- (110) surface of zinc blende (F-43m) GaN, in H2O at Δμ = -1.5 eV (reference: free H2O molecule at 0 K), lowest-γ termination found: r2SCAN+rVV10 (remark: not checked against measurements) surface water coverage 5.2 H2O per nm²